Compound, Space group, Method, Density of states within about 0.4 eV of the Fermi level [states/eV per atom]
Ru4Ir3, P3m1, DFT-LDA, 0.876